{"formula": "anatase TiO2 (I41/amd) containing 4.6×10²⁰ cm⁻³ substitutional Cl on O sites (0.781% site fraction)", "case": "neutral dopants in periodic images, cell of undoped host at r2SCAN, Cs, no SOC", "xc": "r2SCAN", "remark": "the same calculation in HSE06 missed its lab check; another form is close in energy, and other methods may prefer it", "optical effective mass along c (undoped host with as many electrons in rigid bands) [m_e]": 5.09, "optical effective mass perpendicular to c (undoped host with as many electrons in rigid bands) [m_e]": 0.541}
{"formula": "HfS2 (P-3m1) with 11.1% of the Hf sites occupied by Ta (1.7×10²¹ cm⁻³)", "case": "bulk layered material, ordered neutral dopants, lattice constants fixed at pristine r2SCAN+rVV10 values, SOC neglected", "xc": "LAK on r2SCAN+rVV10 geometries", "remark": "the same calculation in HSE06 missed its lab check", "optical effective mass along c (undoped host with as many electrons in rigid bands) [m_e]": 8.10, "optical effective mass perpendicular to c (undoped host with as many electrons in rigid bands) [m_e]": 0.517}
{"formula": "Zn2SnO4 (P4122) doped with 1.5×10^21 cm^-3 Hf on Zn sites (6.25% substitution)", "case": "charge-neutral periodic doping, site bonded to 6 oxygen atoms, cell fixed to the undoped r2SCAN lattice, dopant site symmetry 2, no spin-orbit interaction", "xc": "LAK on r2SCAN geometries", "remark": "the same calculation in HSE06 missed its lab check; another form is close in energy, and other methods may prefer it", "optical effective mass along c (undoped host with as many electrons in rigid bands) [m_e]": 0.566, "optical effective mass perpendicular to c (undoped host with as many electrons in rigid bands) [m_e]": 0.579}
{"formula": "InGaZnO4 (R3m) with Ce on 11.1% of the Zn sites (1.4×10²¹ cm⁻³)", "case": "crystal with Ga and Zn in separate layers, periodic array of neutral dopants, at the undoped r2SCAN lattice, no spin-orbit coupling", "xc": "r2SCAN", "remark": "the same calculation in HSE06 missed its lab check", "optical effective mass along c (undoped host with as many electrons in rigid bands) [m_e]": 0.519, "optical effective mass perpendicular to c (undoped host with as many electrons in rigid bands) [m_e]": 0.444}
{"formula": "ZnO (P63mc) with Y on 1.39% of the Zn sites (5.9×10²⁰ cm⁻³)", "case": "periodic array of neutral dopants, at the undoped r2SCAN lattice, no spin-orbit coupling", "xc": "LAK on r2SCAN geometries", "remark": "the same calculation in HSE06 missed its lab check", "optical effective mass along c (undoped host with as many electrons in rigid bands) [m_e]": 0.389, "optical effective mass perpendicular to c (undoped host with as many electrons in rigid bands) [m_e]": 0.403}
{"formula": "α-Ga2O3 (R-3c) with Sn on 3.12% of the Ga sites (1.3×10²¹ cm⁻³)", "case": "periodic array of neutral dopants, at the undoped r2SCAN lattice, no spin-orbit coupling", "xc": "r2SCAN", "remark": "the same calculation in HSE06 missed its lab check", "optical effective mass along c (undoped host with as many electrons in rigid bands) [m_e]": 0.454, "optical effective mass perpendicular to c (undoped host with as many electrons in rigid bands) [m_e]": 0.431}
{"formula": "2H-MoTe2 (space group P63/mmc) with Ta replacing 2% of the Mo atoms (2.6×10²⁰ cm⁻³)", "case": "bulk layered material, ordered neutral dopants, lattice constants fixed at pristine r2SCAN+rVV10 values, SOC neglected", "xc": "LAK on r2SCAN+rVV10 geometries", "remark": "the same calculation in HSE06 missed its lab check", "optical effective mass along c (undoped host with as many holes in rigid bands) [m_e]": 1.71, "optical effective mass perpendicular to c (undoped host with as many holes in rigid bands) [m_e]": 0.971}